Crystal & System & Theory & Effective coordination number of zinc & Average length of bonds to Zn [angstrom] & Effective coordination number of cerium & Average length of bonds to Ce [angstrom] & Effective coordination number of oxygen & Average length of bonds to O [angstrom] \\
\hline
layered hexagonal (held flat) ZnO with Ce on 2.08% of the cation sites and compensating vacancies on 2.08% of the cation sites & stress-free, one quasi-random Zn46CeO48 cell & r2SCAN+rVV10 & 4.4 & 2.020 & 3.9 & 2.166 & 4.3 & 2.023 \\